gold oxide (Au3O2) [R-3m, No. 166] by DFT-r2SCAN => V/N 16 Å³ per atom
PdAgO2 [Pmmm] by DFT-HSE06 => calculated band gap 0.0 eV
CaN6 [P21/m] by DFT-r2SCAN (remark: doubtful: two programs disagree under PBEsol) => formation energy per atom -0.2 eV atom⁻¹ [expt.: CaN6 (Fddd): formation enthalpy 3.5 kcal/mol (298 K)]
sodium beryllium arsenide (NaBe4As3) [R-3m, No. 166] by r2SCAN+rVV10 => calculated minimum direct band gap 1.973 eV
AuBS2 [P21, No. 4], lattice parameters set to AgBS2 values by SCAN0 => calculated minimum direct band gap 2.403 eV
strontium tin sulfide (SrSnS2) [Cm, No. 8] by DFT-r2SCAN => V/N 27 Å³ per atom
calcium rhodium gallium germanide (CaRh3GaGe) [P-6m2, No. 187] by DFT-HSE06 => lowest Γ-point phonon frequency excluding acoustic modes (imaginary reported as negative) 59.20 cm⁻¹
strontium vanadium fluoride (SrVF6) [R-3m, No. 166], biaxial ε∥ = +2%, (11-20) plane by PBEsol+U => largest local magnetic moment (spin contribution) 0.972 Bohr magnetons
lanthanum zirconium cobalt germanide (LaZrCo2Ge2) [P-3m1, No. 164] by DFT-r2SCAN => electronic density of states near the Fermi level (within about 0.2 eV) 0.581 states/eV per atom
indium gallium aluminum antimonide (In3GaAlSb5) [Imm2, No. 44] by DFT-r2SCAN => lowest Γ-point phonon frequency excluding acoustic modes (imaginary reported as negative) 36.98 cm⁻¹, κl,avg (300 K) 11.16 W/(m·K), mean κ_lat of the monoisotopic crystal at T = 300 K 11.24 W/(m·K)
TiRh5 intermetallic [Cmmm, No. 65], +2% [001] uniaxial strain by DFT-r2SCAN => d_max from Ti to its first coordination shell 2.731 angstrom, mean transverse strain ε_trans -0.637 %
Na3HF2 [P-3m1] by DFT-HSE06 => calculated band gap 4.7 eV